Simulation summary

compound, symmetry, case, theory, density of states within about 0.4 eV of the Fermi level [states/eV per atom]
Sn2Si6C5Ge3, P3m1, +3% shear strain between [1-100] and [0001], TPSS, 0.171